We ran DFT-r2SCAN on the F_{i}-H_{i} associate in alpha-quartz SiO2 (charge 0, C1 symmetry, local vibrational mode: the highest of 3, mainly a stretch of O-H) and found that its KE(defect H)/KE(mode) is 0.94, its normalized kinetic energy distribution (KED) weight in the mode for a neighboring O atom 0.97 Å away from the defect's H is 0.06 and its angle of the mode eigenvector to the crystallographic c axis at the defect's hydrogen atom is 79 deg.

When the C_{O}-C_{O} associate in c-In2O3 (charge +4, C1 symmetry, local vibrational mode: the 4th highest of 6 found about its light atoms) is calculated with DFT-r2SCAN (remark: further local modes may be missing), the fractional contribution to the mode's kinetic energy from the defect's carbon atom nearest to carbon is 0.52, the mode localization (kinetic energy fraction) on the defect's C atom closest to O is 0.31, the proportion of the vibrational mode's kinetic energy carried by an O neighbour 1.34 Å away from the C of the defect (greater share of 2 such neighbours) is 0.08, the mode kinetic energy fraction on O at 1.34 Å from the defect C atom (lower value of 2 such neighbors) is 0.07 and the angle of the motion from a ⟨100⟩ direction (for the defect's C nearest to C) is 24 degrees.

When the N_{O}-Y_{Hf} associate in monoclinic HfO2 (P21/c) (charge +4, at a 3-fold site of O, C1 symmetry, local vibrational mode: the 3rd highest of 3) is calculated with DFT-r2SCAN, the normalized kinetic energy distribution (KED) weight in the mode for a neighboring O atom 1.25 Å away from the defect's N is 0.44, the normalized kinetic energy distribution (KED) weight in the mode for a neighboring O atom 1.28 Å away from the defect's N is 0.42 and the KE(defect N)/KE(mode) is 0.13.

When H_{i} in GaN (charge -1, C3v symmetry, local vibrational mode: the highest of 2, 2-fold degenerate) is calculated with DFT-r2SCAN, the KE(defect H)/KE(mode) is 0.96.

When the C_{Al}-Y_{Al} associate in alpha-Al2O3 (R-3c) (charge +1, C1 symmetry, local vibrational mode: the 2nd highest of 3) is calculated with DFT-r2SCAN, the KE(defect C)/KE(mode) is 0.75, the normalized kinetic energy distribution (KED) weight in the mode for a neighboring O atom 1.30 Å away from the defect's C is 0.13, the proportion of the vibrational mode's kinetic energy carried by an O neighbour 1.29 Å away from the C of the defect (greater share of 2 such neighbours) is 0.07, the mode kinetic energy fraction on O at 1.29 Å from the defect C atom (lower value of 2 such neighbors) is 0.03 and the angle of the mode eigenvector to the crystallographic c axis at the defect's carbon atom is 89 deg.

When Cl on C's site next to interstitial O in 4H-SiC (P63mc) (4H polytype, charge -1, Cs symmetry, local vibrational mode: the only one found about its light atoms) is calculated with DFT-r2SCAN (remark: further local modes may be missing), the KE(defect O)/KE(mode) is 0.41, the modal KE fraction (nearby C, higher value of 2) is 0.24, the normalised kinetic energy distribution (KED) weight of the C atom contributing less to the mode out of 2 nearby is 0.22, the squared amplitude of the normalized mass-weighted eigenvector on a Si atom 1.69 Å from the defect O is 0.03, the squared amplitude of the normalized mass-weighted eigenvector on a Si atom 1.70 Å from the defect O is 0.03 and the angle of the mode eigenvector to the crystallographic c axis at the defect's oxygen atom is 90 deg.

We ran DFT-r2SCAN on the F_{O}-N_{O} associate in ZnO (charge 0, Cs symmetry, local vibrational mode: the 3rd highest of 4, in a phonon gap) and found that its KE(defect F)/KE(mode) is 0.81, its squared amplitude of the normalized mass-weighted eigenvector on a Zn atom 2.11 Å from the defect F is 0.05, its squared amplitude of the normalized mass-weighted eigenvector on a Zn atom 2.12 Å from the defect F is 0.04 and its angle of the mode eigenvector to the crystallographic c axis at the defect's fluorine atom is 88 deg.

When the Hf_{Zr}-H_{i} associate in monoclinic ZrO2 (P21/c) (charge -1, C1 symmetry, local vibrational mode: the 2nd highest of 3) is calculated with DFT-r2SCAN, the KE(defect H)/KE(mode) is 0.97.